Calculated properties

ordered Ba₀.₅Sr₀.₂₅Ca₀.₂₅(110) (space group P4mm), slab thickness = 10.1 Å by r2SCAN+D3(BJ)-ATM+SOC (remark: doubtful: it includes the strain energy of another functional's geometry) → surface formation energy 0.4 J/m2
Ti₅AlSb₂(101) (space group I4/mcm), slab thickness = 6.9 Å by GGA-PBEsol → surface formation energy 1.8 J/m2
orthorhombic LuGaO₃(001), slab thickness = 10.3 Å by TM (remark: doubtful: it includes the strain energy of another functional's geometry) → surface formation energy 1.7 J/m2
V₆Ga₂C(101) (space group I4/mmm), slab thickness = 13.2 Å by SevenNet-l3i5 (machine-learned potential) → surface formation energy 2.0 J/m2
Y₄N₃(100) (space group I4/mmm), slab thickness = 4.9 Å by SOGGA (remark: doubtful: it includes the strain energy of another functional's geometry) → surface formation energy 1.1 J/m2
Au₂PdSn(100) (space group I4̄m2), slab thickness = 8.2 Å by HSE (remark: doubtful: it includes the strain energy of another functional's geometry) → surface formation energy 0.9 J/m2
YRuSi(010) (space group Pnma), slab thickness = 6.4 Å by BEEF-vdW (remark: doubtful: it includes the strain energy of another functional's geometry) → surface formation energy 1.7 J/m2
Sc₃Rh(010) (space group Pnma), slab thickness = 12.6 Å by vdW-DF2 (remark: doubtful: it includes the strain energy of another functional's geometry) → surface formation energy 1.3 J/m2